DFT results

According to GW (G0W0 from PBE), K₂Ca₂AsBi [P4mm] has a calculated smallest direct gap of 1.369 eV.

According to PBE0, Hg₃S₂Se [P3m1] (under an applied pressure of 2 GPa) has a calculated smallest direct gap of 0.591 eV.

At the GW (G0W0 from PBE) level, matlockite-type CaFI [P4/nmm] shows a calculated smallest direct gap of 6.616 eV.

According to HSEsol, Ga₄Al₂P₃As₃ [P1] (-2% uniaxial strain parallel to [010]) has a calculated smallest direct gap of 2.149 eV.